{"formula": "Au2CuBi", "sg": "Fm-3m", "xc": "r²SCAN", "volume [Å³/atom]": 19.5}